Simulation summary

Ba$_3$HfF$_{10}$ (space group Cmcm) by r2SCAN → E$_{form}$ -4.22 eV/atom
KSnVCl$_6$ (space group P312) by r²SCAN+U+rVV10 (remark: has imaginary modes; without LO-TO splitting) → highest-frequency Γ mode without LO–TO splitting 292 1/cm
trirutile Cr$_2$MoO$_6$ by r²SCAN+U and HSE06 → high-frequency dielectric constant 6.50, ε$_{ion}$ 15.0, n 2.55, optical birefringence 0.156, R (below E$_g$) 0.191, high-frequency polarizability α$_∞$ 14.4 Å³ per formula unit
CaCoFeF$_6$ (space group P4$_2$nm), T = 300 K by r²SCAN+U → phonon thermal conductivity 3.3 W m-1 K-1, lattice contribution to thermal conductivity in the isotopically pure limit 3.4 W m-1 K-1, lattice thermal conductivity at a crystallite size of 100 nm 2.9 W m-1 K-1, thermal diffusivity due to phonons 1.2 mm²/s, constant-volume volumetric heat capacity ρc_v 2.73 MJ/(m³ K), C$_v$-weighted anharmonic phonon linewidth as % of frequency 4.5